crystal, symmetry, system, theory, computed band gap [eV], lab value
Mo4SSe3Te4, Cm, at 6 GPa, PBE0@PBE, 1.30, -
WSn2S4Se2, P-6m2, -, HSE06+D3(BJ), 0.36, -
rhombohedral Au₂TaSe, "R3̄m, no. 166", -, HSE06, 0.00, -
rhombohedral PtGa, "R3̄m, no. 166", -, HSE06, 0.00, "PtGa (B20, P213): band gap 0 eV (a metal, no gap)"
hexagonal Cr₃GaC₂, "P6₃/mmc, no. 194", -, HSE06, 0.00, -
C10H14MgN4O8, P-1, "+1.5% biaxial strain in the (001) plane, other dimensions held", rVV10, 3.12, -
trigonal germanium carbide, "P3m1, no. 156", -2% biaxial strain in the (0001) plane, LDA, 0.00, -
monoclinic RuCo₆, "C2/m, no. 12", -, PBEsol+DMFT, 0.00, -
monoclinic Cu₂PbGeS₂Se₂, "C2, no. 5", -, HSE12, 1.99, -
monoclinic In₃Ga₃AsP₅, "Pm, no. 6", -, HSE06, 1.72, -
triclinic C₄H₁₆B₅NO₁₁, "P1, no. 1", +0.75% biaxial strain in the (001) plane, HSE06+D3, 7.20, -
rhombohedral Cd₂Zn₂SSe₃, "R3m, no. 160", -, HSE12s, 1.73, -
Sr3GeO, Pnma, -0.75% biaxial strain in the (001) plane, sX-LDA, 0.41, -
tetragonal Ni₄GeSi₃, "P4mm, no. 99", -, PBEsol, 0.00, -
SnSiGeO6, P1, +0.8% biaxial strain in the (010) plane, HSE06@PBE, 4.87, -
orthorhombic TeOI₂, "Pmmn, no. 59", -, r²SCAN+D3(BJ), 1.62, -